Within r2SCAN, the 99Ru Mössbauer spectrum of SrRu₂B₂ (#139) is found to have an isomer shift (IS) at the Ru site relative to Ru metal of -0.10 mm/s, a Ru Mössbauer quadrupole coupling constant e²qQ of 1.30 mm/s, a V_zz(Ru) of 16.8 ×10²¹ V/m² and a (V_xx − V_yy)/V_zz at the Ru site of 0.00.
Within r2SCAN, Sr₃Au₄Zn₂In₂ (#164) is found to have an abs. cross section per particle volume (small sphere in water, 400–700 nm) of 22 μm²/μm³ and an abs. cross section per particle volume (small sphere in water, 700–1350 nm) of 7.2 μm²/μm³.